{"compound": "rhombohedral Br3KSr", "space_group": "R-3, no. 148", "system": "substitutional Se impurity at the Br site, doped with 16.7% selenium", "method": "rVV10", "net spin magnetisation per cell [μB]": 1, "maximum site-projected spin moment [μB]": 0.487}
{"compound": "hexagonal Cl2F12Pb7", "space_group": "P-6, no. 174", "system": "neutral missing F atom (1-fold site), 42-site supercell", "method": "r2SCAN", "net spin magnetisation per cell [μB]": 1, "maximum site-projected spin moment [μB]": 0.120}
{"compound": "MnBiS2Br", "space_group": "C2/m", "system": "neutral Bi-on-S antisite (3-fold site), 30-atom cell", "method": "LDA", "remark": "not the ground state", "net spin magnetisation per cell [μB]": 29, "maximum site-projected spin moment [μB]": 4.255}
{"compound": "orthorhombic Cu2CdSnS4 (copper cadmium tin sulfide)", "space_group": "Pmn21, no. 31", "system": "substitutional Br impurity at the S site (site 1 of 3), 1 in every 16 substituted", "method": "PBEsol", "net spin magnetisation per cell [μB]": 0.926, "maximum site-projected spin moment [μB]": 0.132}
{"compound": "orthorhombic Cu2ZnSiS4 (copper zinc silicon sulfide)", "space_group": "Pmn21, no. 31", "system": "substitutional I impurity at the S site (site 1 of 3), doped with 12.5% iodine", "method": "BEEF-vdW", "net spin magnetisation per cell [μB]": 0.969, "maximum site-projected spin moment [μB]": 0.225}
{"compound": "rhombohedral La2NaO6Ta", "space_group": "R3, no. 146", "system": "substitutional F impurity at the O site (site 1 of 2), 1 in every 24 substituted", "method": "PBEsol", "net spin magnetisation per cell [μB]": 1, "maximum site-projected spin moment [μB]": 0.242}
{"compound": "GaP (gallium phosphide)", "system": "substitutional Ru impurity at the Ga site, 1 in every 27 substituted", "method": "PBEsol", "remark": "doubtful: the moment doesn't fit the electron count, so bands are partly filled on this k-mesh", "net spin magnetisation per cell [μB]": 0.750, "maximum site-projected spin moment [μB]": 0.277}
{"compound": "half-Heusler RuSbV", "system": "substitutional Mn impurity at the Ru site, 1 in every 8 substituted", "method": "PBEsol+SOC", "net spin magnetisation per cell [μB]": 0.938, "maximum site-projected spin moment [μB]": 1.283, "magnitude of the largest atomic orbital magnetic moment [μB]": 0.018}
{"compound": "orthorhombic ordered CuIn0.5Al0.5O2", "space_group": "Pmma, no. 51", "system": "neutral missing Al atom, 32-site supercell", "method": "mBEEF", "net spin magnetisation per cell [μB]": 3, "maximum site-projected spin moment [μB]": 0.273}
{"compound": "U2SiGeO7N", "space_group": "P1", "system": "close pair", "method": "PBEsol", "net spin magnetisation per cell [μB]": 6, "maximum site-projected spin moment [μB]": 1.412, "energy of the pair relative to the two isolated defects [eV]": 0.370}
{"compound": "trigonal F6InMnV", "space_group": "P312, no. 149", "system": "neutral missing F atom, 27-site supercell", "method": "PBEsol", "net spin magnetisation per cell [μB]": 22, "maximum site-projected spin moment [μB]": 4.316}
{"compound": "monoclinic Ag2CdSSe3Sn", "space_group": "Cm, no. 8", "system": "substitutional Fe impurity at the Sn site, 1 in every 4 substituted", "method": "LDA", "net spin magnetisation per cell [μB]": 3.982, "maximum site-projected spin moment [μB]": 3.417}
{"compound": "ordered InSe0.75S0.25", "system": "substitutional Sb impurity at the Se site (site 3 of 3) in a sheet, 1 in every 12 substituted", "method": "PBEsol", "net spin magnetisation per cell [μB]": 1, "maximum site-projected spin moment [μB]": 0.228}
{"compound": "RbMgCl3", "space_group": "P63/mmc", "system": "neutral Rb vacancy (site 2 of 2), 40-atom cell", "method": "r2SCAN+D3(BJ)-ATM", "remark": "doubtful: the moment doesn't fit the electron count, so bands are partly filled on this k-mesh", "net spin magnetisation per cell [μB]": 0.872, "maximum site-projected spin moment [μB]": 0.172}
{"compound": "tetragonal AtNTh", "space_group": "P4/nmm, no. 129", "system": "substitutional Ge impurity at the N site, 1 in every 8 substituted", "method": "v2-sregTM", "net spin magnetisation per cell [μB]": 1.007, "maximum site-projected spin moment [μB]": 0.261}
{"compound": "monoclinic ordered HgS0.2Se0.2Te0.6", "space_group": "Cm, no. 8", "system": "substitutional Cl impurity at the Te site (site 3 of 3), 1 in every 9 substituted", "method": "rMS-RPBEl", "remark": "doubtful: the moment doesn't fit the electron count, so bands are partly filled on this k-mesh", "net spin magnetisation per cell [μB]": 0.554, "maximum site-projected spin moment [μB]": 0.045}